First-principles data

Ta2Nb2WB5 (space group R-3m), on the lattice of Ta2Nb2WC5
functional: PBE
theoretical electronic band gap: 0.0 eV